Computed values

Cd2AsCl (P3m1) / PW91 / computed band gap 0.00 eV